First-principles data

| Formula | Space group | Case | Theory | Remark | Computed band gap E$_g$ [eV] |
|---|---|---|---|---|---|
| SrGa3Si | I4mm | on the lattice of SrAl3Si | LAK | - | 0.00 |
| InAlSb$_2$ | #115 | +0.8% equibiaxial strain in (001) | DD-RSH-CAM | doubtful: the k-mesh, or the interpolation on it, may be too coarse | 1.03 |
| InGaAlSb$_3$ | #36 | - | HSE06 hybrid DFT | - | 0.91 |
| Rb5CuSbAs | R3m | - | HSE06 hybrid DFT | - | 1.14 |
| Sr$_6$Ag$_3$Al$_2$Sn | #5 | - | optB88-vdW | - | 0.00 |
| AlTlSb$_2$ | #122 | - | MS-B86bl | - | 0.00 |
| TaCoCu$_4$ | #216 | fixed TaIrCu$_4$ cell | PBEsol+DMFT | - | 0.00 |
| CdInPS | R3m | +2.4% uniaxial strain along [0001] | PBEsol0 | - | 1.93 |
| CdI2-type SiS$_2$ | - | +1% uniaxial deformation along [11$\bar{2}$0], cell otherwise fixed | HSE06+D3 | - | 2.19 |
| NbPt$_2$ | #71 | -1.6% equibiaxial strain in (001) | HSE06 hybrid DFT | - | 0.00 |
| CuC$_2$N$_3$ | #63 | (001)-plane biaxial strain: +2%, cell clamped out of plane | HSE06+D3 | - | 3.98 |
| SrYAuS$_3$ | #63 | - | rVV10 | - | 1.56 |
| CuCrSe$_2$ | #160 | - | r2SCAN meta-GGA | doubtful: the gap is so narrow that the bands may be crossed or inverted | 0.04 |
| InGaSe$_2$ | #31 | - | CAM-B3LYP | - | 3.60 |
| Sr$_2$ZnHg$_3$Al$_4$ | #38 | - | HSE06 hybrid DFT | - | 0.00 |
| Zn$_4$SSe$_3$ | #121 | +2% uniaxial deformation along [001], cell otherwise fixed | HSE06 hybrid DFT | - | 2.50 |